## hydrogenated amorphous silicon carbide (SiC:H) with 42% H (modelled as Si40C44H60), reaction Si-H + HBr → Si-Br + H2 of one molecule with one Si-H bond, at one 1.5 Å bond picked for a low transition state, with the attacked Si bonded to 1 H and 3 C, and the leaving H to 1 Si
r²SCAN+rVV10 results
remark: this method missed its lab check on reaction energies; the glass is a bond-switching model
net reaction energy (zero at infinitely separated molecule and glass, byproduct evolved as free gas, exothermic negative): -0.61 eV

## cubic Si in Fd3̄m, Co on an interstitial site at the Shockley partial with a 90° angle between Burgers vector and dislocation line, Burgers vector 1/6⟨112⟩, line along ⟨110⟩, glide plane (111), core structure: glide set, with the single-period reconstruction, one defect per 15.4 Å of line
r2SCAN results
remark: this method missed its lab check; the clean core has a lower form, which was corrected for
dislocation binding energy with the Fermi level at the middle of the band gap, positive if attractive, defect charge +1 in the bulk and 0 at the dislocation core: 0.79 eV
segregation energy to the dislocation for charge state +1, sign chosen so that positive means attraction: 0.19 eV
segregation energy to the dislocation for charge state 0, sign chosen so that positive means attraction: 0.96 eV

## Ge(111) covered by 1 ML F (one per top Ge atom), etch step (*Ge)GeF3 + F(g) → *Ge• + GeF4(g) (F• breaking the last Ge-Ge back bond; once the site has reacted with 2 F2), surface area of 1.25 nm² per cell
r²SCAN+rVV10 results
remark: this method missed its lab check on barriers; an adsorbed atom starts beneath the surface; its electronic state is in doubt; no saddle was found; semilocal DFT tends to lower or remove radicals' barriers
maximum energy climb along the path through desorption, from any state to a later one: 0.50 eV

## amorphous indium tin zinc oxide (In:Sn:Zn = 1:1:1 in atomic ratio) with interstitial hydrogen, q = -1, d(H–Zn) = 1.64 Å, d(H–In) = 1.85 Å, d_min(H···O) = 2.83 Å
r2SCAN results
remark: a learned potential made the glass; this method's wavenumbers just missed their lab check
highest-frequency H vibrational mode (harmonic): 1687 1/cm
Bader charge on H: -0.42 e

## monoclinic HfO2 in P21/c, F on O's site next to Y on Hf's site, charge +1, spin 1/2, on the O site with 3 Hf at a mean 2.08 Å, about C1 symmetry, nucleus: O with 3 Hf at 2.04 to 2.16 Å, 2.83 Å from the atom with the most spin
PBEsol on HSE06 geometries results
¹⁷O A_iso: -4.15 MHz
¹⁷O dipolar hyperfine coupling T (A∥ = a_iso + 2T): -9.43 MHz
net spin within the atom's Voronoi cell: 0.060 electrons

## W in Im3̄m, ordered alloy with Mn substituting for 1 of 16 W atoms, uncharged W₁₅Mn ordered cell, symmetry Pm-3m, pulled along [100] under uniaxial stress
r2SCAN results
total magnetization per 16-atom cell under 12.5% tensile strain: 2.75 μ_B
total magnetization per 16-atom cell under 15% tensile strain: 2.81 μ_B
total magnetization per 16-atom cell under 17.5% tensile strain: 2.88 μ_B
total magnetization per 16-atom cell under 20% tensile strain: 3.06 μ_B

## substrate-free ZrO₂ film 6 cation layers thick, cut parallel to the (001) plane of the monoclinic P21/c crystal, unpassivated slab, 2×1 in-plane supercell, 2 Sm in place of Zr and 1 missing O per 54 Å², dopants in the second cation plane
PBEsol on r²SCAN+rVV10 geometries results
remark: the same calculation in r2SCAN+rVV10 missed its lab check; includes a lasting rearrangement of the host; the doped film is only metastable with the dopants in the middle; includes a rearrangement of a face with the dopants in the middle
dopant segregation energy referenced to the mid-film site, negative when segregation is favored: -0.543 eV per Sm

## NO* on CH₂CHCH₂-precovered Ir(111), 2.9 CH₂CHCH₂ nm⁻², in-plane cell area 1.03 nm²
r²SCAN+rVV10//rev-vdW-DF2 results
remark: the same calculation in rev-vdW-DF2 missed its lab check on clean surfaces
adsorption energy ΔE_ads (exothermic negative): -2.39 eV
change in adsorbate binding energy from the clean surface (positive = weakened, negative = strengthened): -0.13 eV

## bare rutile GeO2(110), ordered monolayer of the sulfonic acid C6H6O3S (R-SO3H → RSO3* + H*, R = phenyl, H* on a surface anion), 3.74 molecules per nm², 2 per cell
r²SCAN+rVV10 on rev-vdW-DF2 geometries results
remark: this kind of calculation missed its lab check; sensitive to the slab's thickness; such changes were mostly too negative
work function shift ΔΦ on coating (vacuum-level step, excluding band bending): -2.49 eV

## h-BN in P6₃/mmc, defect pair of a N-on-B antisite defect and Be at the B position (NB–BeB), at the measured lattice, charge -1, atom: Be with 3 N at 1.54 to 1.56 Å, part of the defect
r2SCAN results
Be Bader charge q (ground state): 1.66 e

## amorphous In-Ga oxide (In:Ga = 1:5), O atom (neighbours Ga at 1.83 Å (which has 4 O), Ga at 1.95 Å (5 O), In at 2.07 Å (4 O); 2.74 Å from the defect) at an O vacancy (charge +2; the missing O was bonded to 1 In and 2 Ga; nearest metals Ga at 2.2 Å, Ga at 2.4 Å, Ga at 2.8 Å, Ga at 2.8 Å and In at 2.9 Å)
r²SCAN with a full core hole results
remark: such values missed their lab check; a learned potential made the glass
change in oxygen K-edge X-ray absorption onset energy from that of the same atom without the defect: 0.16 eV
E_centroid(with defect) − E_centroid(without defect) for the same atom's O K-edge absorption: 0.04 eV

## β-SiC, Zn at the Si position (ZnSi), N↑ − N↓ equivalent to 3 μB at q = +1 and 2 μB at q = 0
DD-r²SCAN results
remark: such values missed their lab check
vertical emission energy for recombination of a conduction band electron with the defect in charge state +1: 1.77 eV
vertical photoionisation energy for electron release from charge state 0: 2.43 eV
photon energy of vertical emission on hole capture at charge 0, if radiative: 0.18 eV
vertical photoionization energy for hole emission from charge state +1: 0.83 eV

## an O vacancy with added F near the interface of amorphous La2O3 on amorphous SiO2, 0.3 Å into the amorphous SiO2 from interface 1
HISS results
remark: one site in one model; shallow levels aren't counted; includes a wider rearrangement of the stack; its depth differs with its charge
most stable defect charge state with the Fermi energy at the amorphous La₂O₃ valence-band edge: 1 e
thermodynamically stable charge state for EF at the a-La₂O₃ CBM: -1 e

## H₂O* on Ru(0001) with C5H5 preadsorbed at 1.9 nm⁻², in-plane cell area 1.59 nm²
r²SCAN+rVV10//rev-vdW-DF2 results
remark: the same calculation in rev-vdW-DF2 missed its lab check on clean surfaces
adsorption energy ΔE_ads (exothermic negative): -0.65 eV

## wurtzite GaN in P63mc, Mn on Ga's site next to interstitial H, in its lowest form at each charge
HSE06 results
remark: the pair may not be bound; not checked against measurements
formation energy change ΔE_form at the VBM for defect charge +2 and a -1.5% hydrostatic change in cell volume: 138 meV
formation energy change ΔE_form at the VBM for defect charge +2 and a +1.5% hydrostatic change in cell volume: -136 meV
ΔE_form (-2% biaxial strain, (001) plane, q = +2, EF at VBM): 259 meV
ΔE_form (+2% biaxial strain, (001) plane, q = +2, EF at VBM): 25 meV
strain-induced shift in formation energy for the lowest-energy defect orientation, uniaxial stress along [100], -1% strain, q = +2, EF = E_VBM: 116 meV
strain-induced shift in formation energy for the lowest-energy defect orientation, uniaxial stress along [100], +1% strain, q = +2, EF = E_VBM: 28 meV

## SiI3OCH3 adsorbed on Si-terminated ZrSi2(021) (axes c < a < b)
rev-vdW-DF2 results
remark: this method missed its lab check on binding energies
harmonic Gibbs free energy of adsorption at 10 Pa and 200 °C: 0.54 eV
harmonic Gibbs free energy of adsorption at 10 Pa and 300 °C: 0.83 eV
harmonic Gibbs free energy of adsorption at 10 Pa and 400 °C: 1.10 eV